Simulation summary

Within r²SCAN+rVV10, S_O at the 180° domain wall on (010) in polar orthorhombic Hf₀.₅Zr₀.₅O₂ (space group Pca2_1) (with the tetragonal pattern reversed and the polar layers in register, which is locally Pbca, cations ordered in planes that alternate along c, charge 0, defect at (0.25, 0.75, 0.25) of the non-polar parent's cell, 3-fold O site, one defect per 53 Å² of wall) (remark: not checked against measurements) is found to have an E_bind (defect–wall, positive when attractive) of 0.058 eV and an abs(ΔE) between the two domains of 0.001 eV.